Calculated properties

Ba2Bi2O2Te2S (space group No. 12) by HSE06 => average nearest-neighbor distance around S (CN = 2) 2.961 Å, average nearest-neighbor distance around Te (CN = 2) 3.073 Å
Ag4CuAu3Sb4 (space group No. 121) by MACE-MPA-0 (machine-learned potential) => lowest zone-center optical phonon frequency (negative if imaginary) 14.65 cm^-1
CaTiPt2Al (space group No. 119) by HSE06 (remark: doubtful: it includes the strain energy of another functional's geometry) => heat of formation -1.00 eV atom⁻¹
NaLaRuH6 (space group No. 216) by PBEsol (remark: without LO-TO splitting) => ω_max(Γ) 1804 cm^-1